DFT results

Task: estimate the r²SCAN+SOC result for LuAlSi(1 0 0) (Cmcm) (film 7.9 angstroms in thickness) (remark: doubtful: it includes the strain energy of another functional's geometry).
Answer: surface energy per unit area 1.44 J m⁻²

Task: estimate the DFT (r2SCAN) result for ZrPd2Au(1 0 0) (I4/mmm) (film 6.0 angstroms in thickness).
Answer: surface energy per unit area 1.96 J m⁻²

Task: estimate the vdW-DF result for HgTl(1 1 0) (Pm-3m) (film 10.6 angstroms in thickness).
Answer: surface energy per unit area 0.35 J m⁻²

Task: estimate the hybrid DFT (HSE06) result for SrRh2Sn2(1 0 1) (I4/mmm) (film 4.1 angstroms in thickness) (remark: doubtful: it includes the strain energy of another functional's geometry).
Answer: surface energy per unit area 1.14 J m⁻²

Task: estimate the DFT (r2SCAN) result for Ca3Ag2(1 0 0) (P4/mbm) (film 4.0 angstroms in thickness).
Answer: surface energy per unit area 0.72 J m⁻²

Task: estimate the TM result for K2CaSn2S4(1 0 0) (C2/m) (film 13.0 angstroms in thickness) (remark: doubtful: it includes the strain energy of another functional's geometry).
Answer: surface energy per unit area 0.32 J m⁻²

Task: estimate the DFT (r2SCAN) result for the (001) surface of Zr2Ni7 (C2/m) (6.0 Å film).
Answer: surface energy per unit area 2.41 J m⁻²

Q: What does r²SCAN+SOC give for SrCuGe(11-20) (P6_3/mmc) (film 4.1 angstroms in thickness) (remark: doubtful: it includes the strain energy of another functional's geometry)?
A: The surface energy per unit area is 0.97 J m⁻².